DFT results

With HSE06 on r2SCAN geometries, we obtain for an O atom (bonded to 1 In and 2 Ga; 3.15 Å from the defect) at interstitial H (charge +1; as a hydroxyl; nearest metals Zn at 2.4 Å, In at 2.6 Å, In at 2.7 Å, In at 2.8 Å and In at 2.8 Å) in a-InGaZnO4 obtained at a quenching rate of 3 K ps⁻¹ (remark: such values missed their lab check; a learned potential made the glass) a ¹⁷O quadrupole coupling constant (C_Q) of 4.56 MHz.